Simulation summary

According to DFT-HSE06, Y5Sn3P in P63/mcm has a computed fundamental gap including spin–orbit effects of 0.00 eV.
At the DFT-r2SCAN level, KDyGe2O6 in C2/c, #15 shows a hole effective mass mh* at 6° to the [10−1] axis of 3.7 m_e, a hole eff. mass (b direction) of 4.6 m_e and a hole effective mass mh* at 28° to the [101] axis of 10 m_e.
According to r²SCAN+rVV10, Tl2SeO3 in C2/m, #12 has a mean net atomic charge of Tl from Bader analysis of 0.75 e, a mean net atomic charge of Se from Bader analysis of 1.97 e and a mean net atomic charge of O from Bader analysis of -1.15 e.
At the r²SCAN+rVV10 level, Cd2AsCl2 in P2_1/c, #14 shows a Cl 3p electron count per atom (filled states) of 5.7 and an occupied Cl 3p band center relative to the valence band maximum of -3.69 eV.